First-principles data

Q: What does PBEsol give for Ta₂MoN₃ (P-6, #174)?
A: The lowest optical-branch frequency at the BZ center (negative for an imaginary mode) is 142.1 cm-1, the ρab (phonon-limited, 300 K) is 38.32 μΩ cm, the e-ph resistivity at 300 K (I ∥ c) is 47.18 μΩ cm, the λ is 0.682 and the mean free path of electrons at 300 K is 3.697 nm.

Task: estimate the PBEsol result for D022 TiAl₃ (I4/mmm, #139).
Answer: lowest optical-branch frequency at the BZ center (negative for an imaginary mode) 202.6 cm-1, ρab (phonon-limited, 300 K) 9.654 μΩ cm, e-ph resistivity at 300 K (I ∥ c) 10.46 μΩ cm, λ 0.161 and mean free path of electrons at 300 K 15.43 nm
When TiAl3 (I4/mmm) is measured, the resistivity is 20 μΩ cm (film, approximate value).

Task: estimate the mBJ result for CdZn₂Se₂Te (P3m1, #156).
Answer: orientationally averaged effective hole mass (harmonic average) 0.357 m₀

Q: What does PBEsol give for wurtzite GeC (P63mc)?
A: The lowest optical-branch frequency at the BZ center (negative for an imaginary mode) is 150.0 cm-1, the orientation-averaged phonon thermal conductivity at 300 K is 245.4 W m⁻¹ K⁻¹, the κ_lat ⊥ c at 300 K is 249.9 W m⁻¹ K⁻¹, the phonon thermal conductivity along the c-axis at 300 K is 236.5 W m⁻¹ K⁻¹ and the average lattice thermal conductivity of the isotopically pure crystal at 300 K is 832.9 W m⁻¹ K⁻¹.